Computed values

Within DFT (r2SCAN), TaRuGe (space group P4/nmm, tetragonal) is found to have a ΔHf of -0.32 eV per atom.